DFT results

[r2SCAN+D3(BJ)-ATM] KZn2BO3Cl2 [R32]: lowest zone-center optical phonon frequency (negative if imaginary) = 40.70 cm-1, orientationally averaged electronic relative permittivity εr,∞ = 2.413, mean long-wavelength refractive index = 1.554, optical birefringence (extraordinary minus ordinary) = -0.004
[HISS] VIr3 [Pm-3m]: lowest zone-center optical phonon frequency (negative if imaginary) = 130.0 cm-1